Simulation summary

When TiI₄ on freestanding 1L-MoS₂ (molecularly adsorbed at 0.72 per nm²) is calculated with RPBE-D3//r2SCAN+rVV10 (remark: not checked against measurements), the Ead (negative values indicate attraction to the surface) is -0.69 eV. When HF on the Si(100)-(2×1):Cl surface, one Cl on every dimer atom (molecularly adsorbed at 0.85 per nm²) is calculated with r2SCAN+rVV10 (remark: not checked against measurements), the Ead (negative values indicate attraction to the surface) is -0.30 eV. When ZrCp(NMe2)3 adsorbed on fluorinated monoclinic HfO2(-111), with 18.3 F per nm² (molecularly adsorbed at 0.76 per nm²) is calculated with ωB97M-V//r2SCAN+rVV10 (remark: not checked against measurements; partly dissociated, with a bond stretched by over 18%; the surface is metastable, as it has a lower form; a bond of the surface opens), the Ead (negative values indicate attraction to the surface) is -2.10 eV. We ran RPBE//rev-vdW-DF2 on N₂H₄* on Br-precovered Mo(110), 6.2 Br nm⁻² (A = 1.12 nm²) (remark: the same calculation in rev-vdW-DF2 missed its lab check on clean surfaces) and found that its adsorption energy, with more negative values meaning stronger binding is -0.50 eV and its change in adsorption energy relative to the clean surface (positive = weaker binding) is 0.41 eV. We ran rev-vdW-DF2//r2SCAN+rVV10 on WF6 adsorbed on bare amorphous InGaZnO4 (coverage 0.86 per nm², intact) (remark: not checked against measurements; partly dissociated, with a bond stretched by over 18%; one small patch, and a learned potential made the glass; a bond of the surface opens) and found that its Ead (negative values indicate attraction to the surface) is -1.88 eV. When the H adatom on Cl-terminated Ge(100)(2×1), both atoms of each dimer bearing one Cl (0.78 adsorbates per nm²) is calculated with ωB97M-V//r2SCAN+rVV10 (remark: not checked against measurements; distant slab atoms move, so it may depend on the cell's size; a bond of the surface opens), the Ead (negative values indicate attraction to the surface) is -1.50 eV and the Ead referenced to 0.5 H₂ is 0.86 eV. When CoCp(CO)2 adsorbed on bare W(110) (coverage 0.88 per nm², intact) is calculated with r2SCAN+rVV10 (remark: this method missed its lab check; at best metastable, as a reacted form is lower in r2SCAN+rVV10), the Ead (negative values indicate attraction to the surface) is -4.70 eV. When Ti(NEtMe)4 adsorbed on hydroxylated α-Al2O3(0001), with 15.3 bridging OH per nm² (coverage 0.73 per nm², intact) is calculated with HSE06-D3//r2SCAN+rVV10 (remark: not checked against measurements), the Ead (negative values indicate attraction to the surface) is -1.15 eV.